Calculated properties

MoNb₂W(010) slab (space group Cmm2), 9.2 Å film / PBEsol / workfunction 4.24 eV
Hf₃N₈Nb₅ (space group Pmm2), neutral V_Nb (site 3 of 4), 32-atom cell / PBEsol / mean outward relaxation of the nearest neighbours around the defect 0.068 angstrom / largest displacement of a host atom 0.097 angstrom
C40 TaSi2 (space group P6422), (0001) surface, 4.4 Å film / LDA / workfunction 4.57 eV [experiment: TaSi2 (P6222): work function = 4.71 eV (298 K)]
perovskite BaO₃Sn, Rb_Ba, 1 in 7 / PBEsol / lattice constant a 4.137 angstrom / mean dopant-site bond length (CN = 12) 2.997 angstrom / atomic volume change ΔΩ/Ω0 0.178 %
LiNaNbO₆Ta (space group R3) / r2SCAN / volume 12.0 Å³ per atom
Pt₆STe₅ (space group Cm) / PBE / electronic DOS in a window of about ±0.4 eV centered on the Fermi energy 0.466 states/eV per atom
FeLiP (space group P4/nmm), As_P, 1 in 8 / PBEsol (remark: doubtful) / electronic DOS in a window of about ±0.4 eV centered on the Fermi energy 0.499 states/eV per atom
BeSTeZn(11-20) slab (space group R3m), 5.9 Å film / PBE+D3(BJ) / ionization energy 5.44 eV
CdO₃Sn (space group C2/m) / MACE-MPA-0+D3(BJ) (machine-learned potential) / bulk elastic modulus 101 GPa [experiment: CdO3Sn (phase not stated): bulk modulus = 185 GPa]
Al₅As₄P (space group P1), neutral Asᵢ, 30-atom cell / PBE+rVV10L / total spin magnetic moment of the cell 1 Bohr magnetons / maximum spin magnetic moment on a single atom 0.258 Bohr magnetons
MoN₂Nb (space group Pmm2), neutral V_N (next to 2 Mo and 4 Nb), 32-atom cell, from the pure elements / PBEsol (remark: doubtful: it includes the strain energy of another functional's geometry) / defect formation enthalpy ΔHf 3.03 eV
cristobalite-like BO₄P, neutral Bᵢ, 30-atom cell, from the pure elements / PBE / defect formation enthalpy ΔHf 4.09 eV
rock-salt BaSe(001) slab (space group Fm-3m), 13.1 Å film / HSE06+D3(BJ) / calculated minimum direct band gap 2.699 eV [experiment: bulk BaSe (NaCl structure, Fm-3m): smallest direct gap = 3.66 eV (2 K, at X)]
NbP (space group I41md), Ta substituting for Nb, 1 in 18 / PBE / ΔE_sub 0.15 eV
CuPSr (space group P6₃/mmc), Ge_P, 1 in 8 / r²SCAN+D3(BJ)-ATM / electronic DOS in a window of about ±0.4 eV centered on the Fermi energy 0.136 states/eV per atom
AgSn₂ (space group Fm-3m) / optB86b-vdW (remark: doubtful: it includes the strain energy of another functional's geometry) / E_f 0.02 eV atom⁻¹